DFT results

[RPBE//r²SCAN+rVV10] clean GaSb(110) surface, etch step *SbH2 + *SbH → *Sb + SbH3(g) (SbH3 forming from SbH2 and a neighbouring SbH; once the site has reacted with 3 HCl), simulation cell of 1.58 nm² (remark: not checked against measurements; a better way to the gas may need less; includes a rearrangement after desorption; other bonds change too): energy required to desorb the volatile reaction product = -0.20 eV
[rev-vdW-DF2//r²SCAN+rVV10] F-covered RuAl(110) (9.0 F/nm² on the terrace), etch step *RuF4 + *F → RuF5(g) (the Ru is an adatom, and takes F from the terrace), surface area of 1.00 nm² per cell (remark: not checked against measurements; its electronic state is in doubt; other bonds change too; r2SCAN+rVV10's magnetism here may be an artefact; the open-shell product is less sure): product desorption energy, starting from its lowest-energy adsorption mode found = 4.21 eV
[r²SCAN+rVV10] TiN(111), with a full layer of NH in the places of the next N, reaction N-H* + Hf(NEtMe)4 → N-Hf(NEtMe)3* + HNEtMe (first ligand exchange), 0.93 nm² cell (remark: not checked against measurements; includes a rearrangement after desorption): E_des (product) = -0.66 eV
[r²SCAN+rVV10] clean rutile GeO2(110) surface, etch step *Ge + *OH + HBr(g) → *Ge-Br + H2O(g) (HBr turning OH into H2O; once the site has reacted with 1 HBr), simulation cell of 1.07 nm² (remark: not checked against measurements; a better way to the gas may need less; sensitive to the slab's thickness): energy required to desorb the volatile reaction product = 2.28 eV
[rev-vdW-DF2//r²SCAN+rVV10] Si3N4 (amorphous, surface NH2: 4.3 nm⁻², surface NH: 4.3 nm⁻²), etch step (*N)2SiF2 + HF(g) + NH3(g) → (*N)SiF3 + *NH + NH3(g) (HF breaking the Si-N back bond, with NH3 as the proton's relay; once the site has reacted with 1 HF), 1.16 nm² slab cell, reaction at the Si with starting bonds of 1.59 and 1.60 Å to F and 1.71 and 1.73 Å to N, of which the 1.71 Å one is cleaved (remark: not checked against measurements; a better way to the gas may need less; its edge-sharing tetrahedra may be unusually reactive; one patch of a glass that a learned potential made; one site of one small amorphous model; the surface is metastable, as it has a lower form): energy required to desorb the volatile reaction product = 0.27 eV
[RPBE//r²SCAN+rVV10] hydroxylated bixbyite Y2O3(111), with 3.1 bridging OH per nm², reaction O-H* + O-Y(C5H5)2* → (O)2Y(C5H5)* + CpH (later ligand exchange; following O-H* + YCp3 → O-Y(C5H5)2* + CpH; the grafted Y is bonded to one O and one OH of the surface), 1.94 nm² cell (remark: not checked against measurements; includes a rearrangement after desorption): E_des (product) = -1.03 eV